* vitreous HfAl₂O₅, reaction Al-O + NH3 → Al-NH2 + H-O of one molecule with one Al-O bond, mean over 3 typical bonds: rev-vdW-DF2 on r²SCAN+rVV10 geometries (remark: barely checked against measurements; a learned potential made the glass; probably about 0.2 eV too low, to judge by coupled cluster on molecules; the search is unsure in glasses with a metal; at some sites the attacked bond doesn't fully break; at some sites a higher saddle may lie on the way) relative TS energy ΔETS (w.r.t. the gas-phase reactant and guest-free glass) 2.96 eV
* breaking of the Si-N bond of the SiN_x model cluster Si(NHSiH₃)₂(OH)-NHSiH₃ by the HF/H₃O⁺ pair in water, 3 further explicit waters, etchant at 1 mol/L, its parts already together, associative path: LC-ωPBE-D3(BJ)/SMD//B3LYP-D4 (remark: this method missed its lab check) relative free energy of the product complex (PC) at 25 °C, with the sum of the isolated reactants set to zero -51.9 kJ mol⁻¹
* GaAs, vanadium substitutional on gallium, neutral, 2 unpaired electrons, 1e20 defects/cm³: HSE06 (partly with r²SCAN force constants) + T-matrix and Boltzmann transport (remark: the same calculation in r2SCAN missed its lab check; leaves out scattering by the defect's spin or reorientation; from a small supercell, whose images affect the defect strongly) average phonon-defect relaxation rate 1/τ at 0.5 THz, force-constant change only 0.022 ns⁻¹, average phonon-defect relaxation rate 1/τ at 1 THz, force-constant change only 0.44 ns⁻¹, average phonon-defect relaxation rate 1/τ at 1.5 THz, force-constant change only 3.2 ns⁻¹, average phonon-defect relaxation rate 1/τ at 2 THz, force-constant change only 19 ns⁻¹, average phonon-defect relaxation rate 1/τ at 3 THz, force-constant change only 17 ns⁻¹, average phonon-defect relaxation rate 1/τ at 4 THz, force-constant change only 1.7 ns⁻¹
* transfer of one nitrogen atom from adsorbed NH₂N to the Mo/N-terminated β-Mo₂N(001) surface to leave adsorbed NH₂: harmonic transition-state theory on r²SCAN+rVV10//rev-vdW-DF2 (remark: the same calculation in rev-vdW-DF2 missed its lab check on barriers) base-10 logarithm of the forward reaction rate constant in s⁻¹ at 200 °C 10.9, base-10 logarithm of the forward reaction rate constant in s⁻¹ at 300 °C 11.4, base-10 logarithm of the forward reaction rate constant in s⁻¹ at 400 °C 11.7, log10 of the reverse rate coefficient in s⁻¹ per surface site at 300 °C, for unit coverages of the reacting species -5.6